First-principles data

Q: What does harmonic transition-state theory on optB88-vdW//rev-vdW-DF2 give for N₂H₄* → NH₂NH* + H* on Mo(110) already carrying 1.8 × 10¹⁴ CH₂CHCHCH₂/cm² (slab cell with a surface area of 1.12 nm²) (remark: the same calculation in rev-vdW-DF2 missed its lab check on clean surfaces' barriers; the layer has a lower arrangement that the search missed; any barrier to entering the layer is left out)?
A: The log10 of the reactive sticking coefficient at 300 °C, neglecting site blocking by the layer is 0.0.

Task: estimate the harmonic transition-state theory on optB88-vdW//rev-vdW-DF2 result for HCOOH(a) → COOH(a) + H(a) on Ru(10-15) precovered with 1.2 2,3-dimethylbutadiene/nm² (1.69 nm² cell, dmbd: 2,3-dimethylbutadiene) (remark: the same calculation in rev-vdW-DF2 missed its lab check on clean surfaces' barriers; any barrier to entering the layer is left out).
Answer: log10 of the reactive sticking coefficient at 300 °C, neglecting site blocking by the layer 0.0